Computed values

Calculations on interstitial H near the Al2O3/Al0.25Ga0.75N(0001) interface (interface 2: amorphous Al2O3 on the (000-1) N-terminated face of Al0.25Ga0.75N, site 2.1 Å into the Al2O3, bonded to 1 O at q = +1, to 2 Al at q = -1) with HISS (remark: one site in one model; its depth differs with its charge; the same calculation in HSE06 missed its lab check) yield a +1/-1 trap level above the Al0.25Ga0.75N valence band edge of 3.27 eV.

With TASK, we obtain for an N vacancy in the near-interface region of Si3N4 on polar-face Al0.25Ga0.75N (interface 1, a-Si3N4 on the metal face of Al0.25Ga0.75N(0001), 5.5 Å into the Si3N4, site coordinated by 3 Si) (remark: one site in one model; the defect moves or rebonds away from this site; the same calculation in HSE06 missed its lab check) a +1/-1 trap level above the Al0.25Ga0.75N valence band edge of 2.22 eV.

Calculations on an Al vacancy in the near-interface region of SiO2 on polar-face Al0.25Ga0.75N (in Al0.25Ga0.75N, 3.9 Å from interface 2 (Al0.25Ga0.75N (000-1), N face, against SiO2), 4 N neighbours) with HISS (remark: one site in one model; not converged with the cell's size; an unsure charge correction; the same calculation in HSE06 missed its lab check) yield a -2/-3 trap level above the Al0.25Ga0.75N valence band edge of 2.57 eV.